First-principles data

intermetallic Rb₃AgAu₃ (Cmcm, no. 63); r2SCAN+rVV10, from the Fermi surface; average plasma frequency 3.43 eV
MoAs₂Te₂ (R3m, no. 160), (112̄0) surface plane; r2SCAN+rVV10; surface energy γ 0.84 J/m^2
GaAl2N3 (I-4m2); HSE06 hybrid DFT; enthalpy of formation -1.17 eV/atom
calcium magnesium aluminum carbide (CaMgAl₄C₄) (P3̄m1, no. 164); DD-RSH-CAM; calculated VBM–CBM gap 1.79 eV
CuF2 (P42/mnm); r2SCAN meta-GGA; G 18 GPa; modulus of elasticity 49 GPa
Zn₂InPSe₂ (Imm2, no. 44); r2SCAN+rVV10; mass density 5.11 g/cc; decomposition energy (negative if stable) 34 meV/atom; cohesive energy 3.13 eV/atom
zinc beryllium selenide (ZnBe₃Se₄) (P4̄m2, no. 115); r2SCAN+rVV10; net magnetization 0.00 μB/atom
AgCu₄CdSn₂Te₄Se₄ (P4̄2m, no. 111); DFT (PBEsol); enthalpy of formation -0.18 eV/atom
beryllium gallium oxide (BeGa₂O₄) (I4̄2d, no. 122); r2SCAN meta-GGA; electronic contribution to the dielectric constant from r2SCAN 3.43
Be₂Mn₂Al₃Ir₅Se₁₆ (P2/m, no. 10), (011) surface plane; r2SCAN meta-GGA (remark: perhaps lowered by a distortion); surface energy γ 0.77 J/m^2
Ga₂GeTe₂ (R3m, no. 160); HSE06+D3; enthalpy of formation -0.32 eV/atom
RbNb3Se3 (P21/m), (10-1) surface; r2SCAN meta-GGA; surface energy γ 0.14 J/m^2
cesium potassium rhenium nitride (Cs₃KRe₂N₆) (Cmc2₁, no. 36); r2SCAN meta-GGA; enthalpy of formation -0.48 eV/atom
Sn(TeO₃)₂ (P2₁/c, no. 14), (102̄) surface plane; r2SCAN+rVV10; surface energy γ 0.77 J/m^2
Ag₂Cr₃Hf₄Si₃O₂₄ (R32, no. 155); HSE06 hybrid DFT; calculated smallest direct band-gap energy Eg,dir 2.84 eV
bismuth oxide (Bi₂O₃) (Pbcn, no. 60); r2SCANh; calculated smallest direct band-gap energy Eg,dir 3.81 eV; mass density 8.66 g/cc; vs measured: Bi2O3 (α (bismite), P21/c): density 9.371 g/cm³ (X-ray); Bi2O3 (β, tetragonal, P-421c): band gap 2.58 eV
francium cesium hydride (Fr₂CsH₃) (P3̄m1, no. 164); HSE06 hybrid DFT; calculated VBM–CBM gap 3.32 eV
silver scandium selenide (AgScSe₂) (P3̄m1, no. 164), carriers: holes; PBEsol, with HSE06's band energies; mobility of holes along the most favourable axis, computed using full matrix elements 150 cm²/(V s); hole mobility perpendicular to the c axis in a tetragonal, trigonal or hexagonal crystal 150 cm²/(V s); c-axis hole mobility (tetragonal, trigonal or hexagonal crystal) 88 cm²/(V s); μ(m*_DOS/m0)^(3/2) for holes 25 cm²/(V s); momentum relaxation time τm for holes 25 fs; magnitude of the Seebeck coefficient at a hole concentration of 10¹⁸ cm⁻³ in that model 330 μV K⁻¹
FeZrTe (F-43m); DFT (PBEsol); mass density 8.40 g/cc; decomposition energy (negative if stable) 38 meV/atom
cesium cobalt titanium oxide (Cs₄CoTiO₆) (Amm2, no. 38), start: r²SCAN; G0W0@r2SCAN; r2SCAN+G0W0 band gap 3.16 eV; minimum direct quasiparticle gap within a single spin channel (G_0W_0, r²SCAN starting point) 3.16 eV; spin splitting of the conduction band edge (r2SCAN+G0W0) 0.00 eV; valence band edge spin splitting (G0W0 on r2SCAN) 0.00 eV
Be₂GeSiN₄ (P4̄m2, no. 115), temperature: 300; Boltzmann equation in r2SCAN; Tr(κL)/3 (r2SCAN, T = 300 K) 138.1 W/mK; lowest directional κL at 300 K (r2SCAN, phonon BTE) 52.67 W/mK; ratio of maximum to minimum directional lattice thermal conductivity at 300 K from the Boltzmann transport equation with the r2SCAN functional 3.43; mean fractional phonon linewidth at T = 300 K from r²SCAN Boltzmann transport calculations 0.20 %; Wigner coherence term as a fraction of the total lattice thermal conductivity at 300 K (r2SCAN, Boltzmann transport) 0.00 %
CdZnSb₃As (P2₁/c, no. 14); phonons at Γ and the response to a field (r2SCAN); zero-frequency dielectric constant ε(0) given to AMSET 15.1; effective polar phonon energy 15 meV
RaAg₂GeS₄ (I222, no. 23); HSE06 hybrid DFT; calculated VBM–CBM gap 1.77 eV
scacchite (MnCl₂), temperature: 300; r2SCAN+U+rVV10; Γ_4ph/Γ_total of heat-carrying phonons at 300 K (r2SCAN+U, BTE) 10.0 %; phonon mean free path at 50% cumulative lattice thermal conductivity at 300 K (BTE, r2SCAN+U) 15.3 nm